Crystal  Symmetry  Case  Method  Remark  Surface formation energy [J m⁻²]
orthorhombic Pt₅Cu  No. 65  (010) surface plane, thickness t = 17.4 Å  PET-OMat-S (machine-learned potential)  -  1.83
Sc2CuGa2  P4/mbm  (100) surface, 6.4 Å film  HSE12s  doubtful: it includes the strain energy of another functional's geometry  1.62